Computed values

1. Ag2CdSiSe3Te [Cm], at 1.5 GPa: WC computed E_g^dir 0.276 eV
2. In3GaAl6As6Sb4 [C2], uniaxial strain ε = +2% along [100]: sX-LDA computed E_g^dir 0.927 eV